DFT-r2SCAN gives Nb7S3 [C2/m, monoclinic] (NSP calculation) an atomic volume of 17.5 Å^3/atom.
DFT-r2SCAN predicts that CsSrDySe3 [P21/c] has an atomic volume of 32.4 Å^3/atom.
DFT-r2SCAN gives Cs2BaSiO4 [Cmce, orthorhombic] an atomic volume of 20.7 Å^3/atom.
DFT-r2SCAN predicts that TiGeF6 [R3, rhombohedral] has an atomic volume of 15.8 Å^3/atom.
DFT-HSE06 gives KBeSb [P63/mmc] an atomic volume of 27.7 Å^3/atom.
DFT-r2SCAN predicts that NbNi [R-3m, rhombohedral] has an atomic volume of 14.0 Å^3/atom.
r²SCANh predicts that Ca4ZrN4 [P-43m, cubic] has an atomic volume of 17.1 Å^3/atom.
r²SCAN+rVV10 gives Rb10K9In(N3)20 [P1, triclinic] an atomic volume of 17.0 Å^3/atom.